hcp Ca (space group P63/mmc), (0001) surface, 12.8 Å film / r2SCAN / work function φ: 3.14 eV [experiment: Ca (Fm-3m): work function 2.8 eV (polycrystal)]
W3CoB3 (space group Cmcm), Mo substituting for W (15-fold site), 1 in 18 / MACE-MPA-0 (machine-learned potential) / ΔE_sub: -0.17 eV
Ag3Pd3InSb (space group Imm2) / MS-PBEl / average volume per atom: 17.4 Å3/atom
WRu2Si, film with its surfaces parallel to the (110) planes, slab thickness of about 8 Å, surface indexed in the ordered cell / optPBE-vdW / calculated energy band gap: 0.00 eV